Calculated properties

When a Si atom (bonded to 2 Ge at 2.39 Å and 1 Si at 2.48 Å; 2.0 Å from the defect's centre; 4.9 Å into the Si0.5Ge0.5 from the interface) at a Si vacancy (charge 0; 3.5 Å into the Si0.5Ge0.5 from the interface) in a stack of pseudomorphic Si0.5Ge0.5 on Si(001) is calculated with HSE06 ΔSCF (remark: atoms' shifts narrowly missed their lab check; one small model of the interface; the frozen core made Si's shifts 12% too large in test molecules), the Si 2p binding energy shift referenced to the average in the interior of defect-free Si0.5Ge0.5 is 0.14 eV.
When the gas-phase dissociative ionization e⁻ + FeF(CO)3 → FeF(CO)2 + CO⁺ + 2 e⁻ is calculated with CCSD(T)//ωB97X-D3(BJ) (remark: not checked against measurements; some of this molecule's thresholds have a large triples correction; a ground state's spin is unsure; spin-contaminated), the reaction threshold energy from thermochemistry at 0 K is 14.93 eV.
We ran r2SCAN + Landauer transport on Mn at the (20-21)[1-210] symmetric tilt grain boundary in hcp Ru (substituting for Ru, 4.18 solute atoms per nm²) (remark: this method missed its lab check on pure metals' clean boundaries; what a magnetic solute adds depends strongly on the functional; may not be converged) and found that its solute contribution to the specific grain boundary resistance is 0.202 fΩ m², its areal resistance is 0.669 fΩ m², its ⟨R⟩, average electron reflection probability is 50.1 % and its specific Landauer conductance (per unit area) is 0.7491 ×10¹⁵ S/m².
When monoclinic (P21/c) HfO2 with Cr on 12.5% of the cation sites and compensating vacancies on 3.12% of the O sites (stress-free, one quasi-random Hf28Cr4O62 cell) is calculated with HSE06 on r2SCAN+rVV10 geometries (remark: not checked against measurements), the energy above the polar orthorhombic phase (Pca2_1) is -75.4 meV per formula unit.
We ran ωB97M-V//ωB97X-D3(BJ) on the reactant complex of the gas-phase oxidative addition Ru(chd)(CO)2 + H2S → RuH(chd)(SH)(CO)2 (singlet; chd: 1,3-cyclohexadiene) (remark: not checked against measurements) and found that its H(298 K) − ΣH(free reactants, 298 K) is -88.0 kJ mol⁻¹.
We ran ωB97X-D3(BJ) on the TS for the gas-phase reaction WOF4 + CH3CH(CH3)OH → WO(CH3CH(CH3)O)F3 + HF, a protolysis (on the singlet surface) and found that its r(H–F) for the bond being formed is 1.17 Å and its Mayer bond order (MBO) of the H–F bond being formed is 0.47.
We ran r2SCAN ΔSCF on r2SCAN+rVV10 geometries on a surface Al atom (bonded to 9 Al, and to Cl of the adsorbate; 0.2 Å above the adsorbate-free surface's top heavy atom) beside reacted SiHCl3 (split into Cl2HSi (on Al) and Cl (on Al)) on Al(111) (clean surface) (0.91 nm⁻² coverage) (remark: its lab check passed, but had no case like this; other products may be lower) and found that its Al 2p3/2 binding energy (referenced to the Fermi level, calibrated to one measured line) is 72.97 eV, its XPS chemical shift of Al 2p3/2 from the substrate component is 0.32 eV, its initial-state Al 2p3/2 chemical shift referenced to the substrate signal is 0.40 eV and its Al 2p3/2 core-level shift from the substrate line (final-state part only) is -0.08 eV.
When the aqueous cleavage of the Si-N bond of SiH-NH at a corner of the cage Si4(NH)6, whose other corners bear H (a cluster model of silicon nitride) by water (helped by H3PO4) (3 further explicit waters, etchant at 1 mol/L, associative path) is calculated with r2SCAN-D4/SMD//B3LYP-D4 (remark: this method missed its lab check; no saddle was found, so a constrained structure stands in for it), the free energy of the Si–O bond-forming transition state TS1 relative to the isolated reactants at 25 °C is 3.9 kJ mol⁻¹.